DFT results

* F interstitial near the amorphous HfO$_2$/amorphous InGaZn$_4$O$_7$ interface, 1.9 Å into the amorphous InGaZn4O7 from interface 1, bonded to 2 Zn at charge -1: TASK (remark: one site in one model; shallow levels aren't counted; includes a wider rearrangement of the stack; the defect moves or rebonds away from this site) charge state stable throughout the band gap of amorphous InGaZn$_4$O$_7$ -1 e